- gaseous CF2I2, name: difluorodiiodomethane: G0W0@ωB97X-D3(BJ)//ωB97X-D3(BJ) (remark: not checked against measurements) binding energy of occupied level 11 (counted from the highest, with levels of like energy grouped) 21.6 eV, binding energy of occupied level 12 (counted from the highest, with levels of like energy grouped) 22.4 eV, binding energy of occupied level 13 (counted from the highest, with levels of like energy grouped) 24.3 eV, binding energy of occupied level 14 (counted from the highest, with levels of like energy grouped) 38.3 eV, binding energy of occupied level 15 (counted from the highest, with levels of like energy grouped) 40.1 eV